Simulation summary

We ran HISS on La substituting for Si close to the interface of SiO2 with the polar 4H-SiC surfaces (0.9 Å into the 4H-SiC from interface 2, the C face, (000-1), of 4H-SiC against SiO2, at a site bonded to 4 C) (remark: one site in one model; a metastable level in HSE06; includes a wider rearrangement of the stack; not converged with the cell's size; its depth differs with its charge) and found that its defect level (-2/-3) above E_V of 4H-SiC is 1.59 eV.
We ran HISS on interstitially incorporated H close to where the Al2O3 film meets the 4H-SiC(0001) substrate (2.5 Å into the 4H-SiC from interface 2, the C face, (000-1), of 4H-SiC against Al2O3, bonded to 1 C + 1 Si at charge +1, bonded to 1 C at charge -1) (remark: one site in one model; the same calculation in HSE06 missed its lab check) and found that its defect level (+1/-1) above E_V of 4H-SiC is 2.24 eV.